According to PET-OMAD-S (machine-learned potential), AlC$_{2}$Mo$_{4}$Sn (P$\bar{6}$m2, no. 187) has a Voigt–Reuss–Hill shear modulus of 54.98 GPa, a Young's modulus (Voigt–Reuss–Hill average) of 149.2 GPa, a c$_{11}$ of 253.7 GPa, a c$_{12}$ of 123.7 GPa, a c$_{13}$ of 135.9 GPa and a c$_{33}$ of 273.0 GPa.